Compound  Symmetry  Functional  Contrast of the mask's dense lines [%]  Mask's difference in best focus between two pitches [nm]
aluminium diboride (AlB2)  #191  Meep, on r2SCAN  96.3  4.7
AlTa4S8  #216  Meep, on r2SCAN  99.0  8.3
Nb5SiSb2  I4/mcm  Meep, on r2SCAN+rVV10  97.0  5.2
MnIrSn  F-43m  Meep, on r2SCAN  96.1  7.3
MgRhBi  #139  Meep, on r2SCAN+rVV10  93.1  8.7
Cd2InBi5  #8  Meep, on r2SCAN+rVV10  94.0  18.7
W4Al3B4  #71  Meep, on r2SCAN+rVV10  95.2  4.8
La4IrO7  #12  Meep, on r2SCAN  99.8  14.9
HfIr3B4  #176  Meep, on r2SCAN  96.3  5.1
WFeB  #62  Meep, on r2SCAN  94.5  5.9
ScAu2Sn  #225  Meep, on r2SCAN  93.3  8.6
RuSi3  #194  Meep, on r2SCAN  89.6  10.9
ordered TaW0.5Mo0.5N  #99  Meep, on r2SCAN  93.5  6.2
HfIr2B2  #9  Meep, on r2SCAN with the gap of HSE06  95.8  5.6
ScRe2B4  #71  Meep, on r2SCAN  95.8  5.9
NbNiB  #62  Meep, on r2SCAN  93.1  7.3
W2IrAl2  I4/mmm  Meep, on r2SCAN  94.1  5.1
Ir2CoGa  #225  Meep, on r2SCAN  98.0  5.8
delafossite palladium cobalt oxide  -  Meep, on r2SCAN  97.3  6.4
CaRe4B4  P42/n  Meep, on r2SCAN  95.5  5.7
MnOsAl3  P4/mmm  Meep, on r2SCAN  94.8  5.8
TiNbB2  Amm2  Meep, on r2SCAN  94.7  6.4
NbVO2  #166  Meep, on r2SCAN  97.3  6.8
Sc2Ir5InB2  #127  Meep, on r2SCAN  94.8  7.0
YRu2Ge2  #139  Meep, on r2SCAN  97.8  5.8
TaCo4Ga3  #139  Meep, on r2SCAN  95.5  5.4
SrThOs4Si4  #123  Meep, on r2SCAN  95.6  5.8
TaIr3B4  #176  Meep, on r2SCAN  97.0  5.4
HgGeTe  #156  Meep, on r2SCAN  94.1  17.2
RuAl3  #221  Meep, on r2SCAN  94.1  5.7
Ti2WB4  Imm2  Meep, on r2SCAN  96.5  5.7
Ta2AgB3  #164  Meep, on r2SCAN+rVV10  96.9  5.4